formula & symmetry & method & result & measured \\
\hline
C14H8Br2 & P21 & r2SCAN+rVV10 shifted to the HSE06 gap & refractive index along the b axis at 589 nm 1.76; refractive index n at 14° from [100] (λ = 589 nm) 2.10; principal refractive index at 589 nm (axis inclined 10° to c) 2.39 & - \\
Ba$_{2}$LaMnSe$_{5}$ & Cmc2$_{1}$ & r2SCAN+rVV10 shifted to the HSE06 gap & refractive index at 589 nm for light polarized along a 2.30; refractive index along the b axis at 589 nm 1.85; n$_{c}$(589 nm) 1.95 & - \\
BaAlNbO$_{5}$ & C2/c & r2SCAN shifted to the HSE06 gap & refractive index n at 12° from [100] (λ = 589 nm) 2.01; refractive index along the b axis at 589 nm 2.02; principal refractive index at 589 nm (axis inclined 12° to c) 2.07 & - \\
NaSrVS4 & P21/m & r2SCAN shifted to the HSE06 gap & refractive index n at 18° from [100] (λ = 589 nm) 2.68; refractive index along the b axis at 589 nm 2.77; principal refractive index at 589 nm (axis inclined 37° to c) 2.82 & - \\
C$_{17}$H$_{20}$O$_{3}$ & P-1 & r2SCAN+rVV10 shifted to the HSE06 gap & refractive index at 589 nm in a direction 22° from the b axis 1.56; refractive index n at 33° from [100] (λ = 589 nm) 1.75; principal refractive index at 589 nm (axis inclined 37° to c) 1.84 & - \\
Ac$_{2}$PtO$_{4}$ & Cmce & r2SCAN shifted to the HSE06 gap & refractive index at 589 nm for light polarized along a 2.20; refractive index along the b axis at 589 nm 3.70; n$_{c}$(589 nm) 3.70 & - \\
LaGeBO$_{5}$ stillwellite & P3$_{1}$ & r2SCAN shifted to the HSE06 gap & index of refraction at 589 nm for light polarized perpendicular to the c-axis 1.81; n$_{c}$(589 nm) 1.84 & LaGeBO5 (phase not stated): refractive index = 1.8504 (single crystal, at 404.7 nm, in the basal plane, 296 K, undoped), refractive index = 1.8596 (single crystal, at 589.3 nm, along c, 296 K, undoped) \\
SrMgI$_{4}$ & P2/m & r2SCAN shifted to the HSE06 gap+SOC & 589 nm index of refraction with vibration direction approximately normal to (100) 2.01; refractive index along the b axis at 589 nm 2.04; principal refractive index at 589 nm (axis inclined 9° to c) 2.05 & - \\